With HSE06+D3(BJ), we obtain for monoclinic HfV3S3Se5 (space group Pm, no. 6) a net magnetic moment of 0.3 μB per atom.
Calculations on monoclinic Re3S3SeTe2 (space group Cm, no. 8) with PBEsol yield a net magnetic moment of 0.1 μB per atom.
With PBEsol, we obtain for beta-NiMn (+3% uniaxial strain along [111]) a net magnetic moment of 2.2 μB per atom.
With r2SCAN+SOC, we obtain for tetragonal MnSi2 (space group P4/mmm, no. 123) a net magnetic moment of 0.3 μB per atom.
With r2SCAN, we obtain for rhombohedral GdPb3 (space group R-3m, no. 166) a net magnetic moment of 1.8 μB per atom.
With r2SCAN+rVV10, we obtain for tetragonal ZrCo2Al (space group I4/mmm, no. 139) a net magnetic moment of 0.2 μB per atom. In experiments on ZrCo2Al (L2_1, Fm-3m), the saturation moment per atom is 0.15 μB.
With PBEsol, we obtain for cubic FeRhCoSi (space group F-43m, no. 216) (+2% uniaxial strain along [001], other dimensions held) a net magnetic moment of 1.2 μB per atom.
With PBEsol, we obtain for Heusler VNi2Sn a net magnetic moment of 0.1 μB per atom.
Calculations on CaTiZnGa (space group F-43m) (on the lattice of CaScZnGa) with r2SCAN+SOC yield a net magnetic moment of 0.4 μB per atom.
With r2SCAN, we obtain for cubic Ce3CoSn (space group Pm-3m, no. 221) a net magnetic moment of 0.6 μB per atom.
Calculations on trigonal VSn2S5Se (space group P3m1, no. 156) with BEEF-vdW (remark: doubtful: it relaxed to a cell whose proportions differ from the given one's by over 8%) yield a net magnetic moment of 0.1 μB per atom.
Calculations on monoclinic CoPtCu10 (space group C2/m, no. 12) with r2SCAN+rVV10 yield a net magnetic moment of 0.1 μB per atom.
With HSE06, we obtain for Ti2Ag3 (space group C2/m) a net magnetic moment of 0.7 μB per atom.
Calculations on Cs2PuBr5Cl (space group Cm) with HSE06 yield a net magnetic moment of 0.4 μB per atom.
With LDA, we obtain for hexagonal TiN (space group P-6m2, no. 187) (on the lattice of MoN) a net magnetic moment of 0.1 μB per atom.
With HSEsol, we obtain for L12 Mn3Ge (space group Pm-3m, no. 221) (+1% biaxial strain in the (001) plane) a net magnetic moment of 3.2 μB per atom. Experiment gives unstrained Mn3Ge (D0_22, I4/mmm) a saturation moment per atom of 0.23 μB (298 K, composition Mn3.4Ge).
Calculations on spinel MgV2O4 (space group Fd-3m, no. 227) (-0.8% uniaxial strain along [001]) with r2SCAN (remark: not the ground state) yield a net magnetic moment of 0.6 μB per atom.
With PBEsol, we obtain for antiperovskite Mn3InN a net magnetic moment of 0.6 μB per atom. When it is measured, the saturation moment per atom is 0.618 μB (perovskite, ferromagnetic, per Mn atom).
Calculations on ZrVBr6 (space group P-31m) (at 3 GPa) with HISS yield a net magnetic moment of 0.0 μB per atom.
With PBEsol, we obtain for cubic NiAlAs (space group F-43m, no. 216) (on the lattice of NiAlP) a net magnetic moment of 0.0 μB per atom.
With PBEsol, we obtain for monoclinic Ca2MnN2 (space group C2/m, no. 12) a net magnetic moment of 0.0 μB per atom.
With r2SCAN+SOC, we obtain for D03-ordered Fe3Al (-1% biaxial strain in the (001) plane) a net magnetic moment of 1.9 μB per atom. Measurements on unstrained Fe3Al (Fm-3m) find a saturation moment per atom of 1.3 μB.
Calculations on monoclinic Cr2InGaO6 (space group Pm, no. 6) with rev-vdW-DF2+U yield a net magnetic moment of 0.6 μB per atom.
With rVV10, we obtain for rhombohedral MnS2 (space group R-3m, no. 166) a net magnetic moment of 1.0 μB per atom.